DFT results

We ran DFT-r2SCAN on ZrTiN$_{2}$ in R$\bar{3}$m, #166 and found that its electronic DOS in a window of about ±0.2 eV centered on the Fermi energy is 0.379 states/eV per atom and its average Fermi velocity is 7.087 10⁵ m/s.

When MgZnSSe in P3m1, #156 (ε$_{biax}$ = -1.2% in the (0001) plane) is calculated with GLLB-SC, the m$_{e}$* is 0.18 m_e.